First-principles data

Within a search for other structures (r²SCAN, from learned potentials' guesses), Hf9N10H2 (P-3m1, trigonal) is found to have an energy of the lowest competing structure found in a search relative to this crystal of 36 meV/atom.

Within r²SCAN+rVV10, K4Li2MgSiAs4 (I-42m, tetragonal) is found to have a calculated direct gap Eg^dir of 1.02 eV.

Within DFT-r2SCAN, Ho4Se (Pbcm, orthorhombic) is found to have an enthalpy of formation of -0.78 eV/atom.

CoSbSe (Pmn21, orthorhombic) was studied in r²SCAN+rVV10, where its enthalpy of formation equals -0.33 eV/atom.

BiZn6InSn4O6 (Cm, monoclinic) was studied in r²SCAN+rVV10, where its average volume per atom equals 17.3 Å3/atom.

Within r²SCAN+U with 0 eV on V, RhVO4 (P21) (u: V 0) is found to have an overpotential for the oxygen evolution reaction (OER) of 0.31 V, a ΔG(OH* → O*) of 1.54 eV and a ΔG(*OH) of 0.60 eV.

A (010) slab of Na3Sr2SbO6 (Fddd, orthorhombic) was studied in DFT-r2SCAN, where its ionisation energy equals 4.09 eV.

Rb2Na (P63/mmc) was studied in r²SCAN+rVV10, where its calculated density equals 1.44 g/cm³, its signed distance to the hull of all other phases (positive above) equals 62 meV/atom, its cohesive energy Ec equals 0.87 eV/atom and its total density of states (TDOS) at EF equals 0.64 per eV per atom.

Within DFT-r2SCAN, KLiGeAs2 (I-4m2, tetragonal) is found to have an average volume per atom of 23.1 Å3/atom.

TaWB2 (Amm2) was studied in DFT-r2SCAN, where its calculated density equals 14.91 g/cm³, its signed distance to the hull of all other phases (positive above) equals -7 meV/atom, its cohesive energy Ec equals 7.72 eV/atom and its total density of states (TDOS) at EF equals 0.33 per eV per atom.

Within r²SCAN+U+rVV10, Co3(HPO3)2(OH)2 (R-3m) is found to have an E_exf of 12.8 meV Å⁻².

ZrTaO3F3 (Pnma, orthorhombic) was studied in DFT-r2SCAN, where its B0 equals 109 GPa.

Within DFT-HSE06, CsTaWN4 (P-3, trigonal) is found to have a calculated band gap Eg of 2.88 eV.

Al4Ge3Sb4SiO24 (Cmm2) was studied in r²SCAN+rVV10, where its B0 equals 244 GPa.

The (010) surface of CaCoSi2 (Cmcm) was studied in DFT-r2SCAN, where its r²SCAN adsorption energy E_ads of molecularly adsorbed NH3 equals -0.82 eV.

Within QSGW with the vertex, ordered Ba0.5Sr0.5O (R-3m, rhombohedral) is found to have a vertex-corrected QSGW band gap of 5.55 eV and an Eg^dir (QSGW + vertex) of 5.55 eV.